Computed values

| formula | symmetry | functional | ρ [g/cm³] | decomposition energy ΔEd (compound minus competing phases) [meV atom⁻¹] | measured |
|---|---|---|---|---|---|
| IrSbTe | P2_13, no. 198 | r2SCAN+D4 | 11.06 | -99 | density 11.2 g/cm³ (pyrite type, 298 K, ordered, X-ray density) |